## SnPb3Se4 (space group Cm)
PET-OMat-S (machine-learned potential) results
remark: doubtful: it includes the strain energy of another functional's geometry
energy of mixing from SnSe and PbSe in the Pnma structure: 2.954 meV/atom